Simulation summary

Formula	Space group	System	Method	Remark	Result
wurtzite ZnO	P63mc	(10-10) surface, 5.7 Å film	rigid-ion Morse (force field)	-	surface energy 1.21 J/m²
Be3ZnO3Se	Pm	neutral Zn vacancy, 32-atom cell, from the pure elements	RPBE	doubtful: it includes the strain energy of another functional's geometry	formation energy 1.05 eV
trigonal Pt4Tl2P3I3	P3m1	-	PET-OMAD-S (machine-learned potential)	-	elastic constant C44 21.94 GPa
orthorhombic NbTi3O8	Pmm2	neutral titanium monovacancy (site 1 of 3), 24-atom supercell, referenced to the pure elements	GGA-PBE	-	formation energy 8.67 eV
orthorhombic CdHg3I3Br5	Pmm2	-	LDA	-	electron effective mass 0.19 electron masses
rhombohedral PbCdTe2	R-3m	substitutional aluminum on the cadmium site, 25% Al-doped	r²SCAN+SOC	-	density of states within about 0.4 eV of the Fermi level 0.199 states/eV per atom
trigonal ordered ZnSe0.5Te0.5	P3m1	-	RPBE	-	formation energy -0.53 eV per atom
Li8ZrO6	R-3	N substituting for O, 16.7% N	HSE06@PBE	-	calculated widest gap near the Fermi level 3.356 eV; calculated gap between filled and empty levels 1.982 eV; net spin moment of the cell 1 μB; largest spin moment on one atom 0.262 μB